Calculated properties

WC run on ordered In0.5Ga0.5AlO3 [Cm], +1% biaxial strain in the (001) plane finished: hole effective mass m_h* harmonically averaged over directions = 0.926 m_0
r2SCAN meta-GGA run on yttrium scandium gallium nitride YSc2Ga3N6 [Cm] (remark: doubtful) finished: hole effective mass m_h* harmonically averaged over directions = 0.879 m_0
rev-vdW-DF2 run on MnH2O2 [P-3m1], on the lattice of MgH2O2 (remark: doubtful) finished: hole effective mass m_h* harmonically averaged over directions = 1.593 m_0
DFT (PBE) run on α-GaPO4 [P3121], -2% biaxial strain in the (0001) plane (remark: doubtful) finished: hole effective mass m_h* harmonically averaged over directions = 3.597 m_0
DFT (PBE) run on ordered Cd0.25Zn0.75O [Cm] finished: hole effective mass m_h* harmonically averaged over directions = 0.255 m_0
DFT (PBE) run on Sr2ZrGeO6 [C2/m] (remark: doubtful) finished: hole effective mass m_h* harmonically averaged over directions = 1.651 m_0
RPBE run on rock-salt rubidium fluoride [Fm-3m] (remark: doubtful) finished: hole effective mass m_h* harmonically averaged over directions = 3.499 m_0
DFT (PBEsol) run on ordered CuIn0.5Al0.5O2 [P2/m] finished: hole effective mass m_h* harmonically averaged over directions = 1.167 m_0
WC run on magnesium zinc selenide MgZn2Se3 [Imm2], +1.5% uniaxial strain along [001] finished: hole effective mass m_h* harmonically averaged over directions = 0.316 m_0, elastic strain energy = 0.622 meV atom⁻¹, uniaxial stress σ (positive in tension) = 0.556 GPa
DFT (PBEsol) run on ScPb2NbO6 [Pmm2], +0.8% uniaxial strain along [010] (remark: doubtful) finished: hole effective mass m_h* harmonically averaged over directions = 0.524 m_0
DFT (PBEsol) run on cesium copper indium chloride Cs2CuInCl6 [P-3m1] (remark: doubtful) finished: hole effective mass m_h* harmonically averaged over directions = 6.223 m_0
revPBE run on ordered Sn0.5Ge0.5Se0.25Te0.75 [Cm], -3% uniaxial strain along [001] finished: hole effective mass m_h* harmonically averaged over directions = 0.314 m_0
r²SCAN+D3(BJ) run on aluminum gallium nitride AlGa5N6 [P-6m2] (remark: doubtful) finished: hole effective mass m_h* harmonically averaged over directions = 1.855 m_0
DFT-LDA run on ordered SrHf0.5Zr0.5O3 [I4/m], -1% biaxial strain in the (001) plane (remark: doubtful) finished: hole effective mass m_h* harmonically averaged over directions = 2.442 m_0
r2SCAN meta-GGA run on lanthanum yttrium aluminum oxide LaYAl2O6 [R32] (remark: doubtful) finished: hole effective mass m_h* harmonically averaged over directions = 1.041 m_0
DFT (PBEsol) run on ordered Cd0.5Mg0.5Te [P3m1], +0.8% biaxial strain in the (0001) plane finished: hole effective mass m_h* harmonically averaged over directions = 0.396 m_0, elastic strain energy = 0.801 meV atom⁻¹, mean biaxial stress (tension positive) = 0.526 GPa